compound  system  functional  remark  bond length B-Si (at the defect, 64-site cell, one k-point) [Å]
zinc-blende Si0.5Ge0.5  B interstitial (B_i), chemically ordered alloy, defect charge +1, point group C_3v  PBEsol at r2SCAN's lattice  the structure may be metastable in r2SCAN; further local modes may be missing  2.042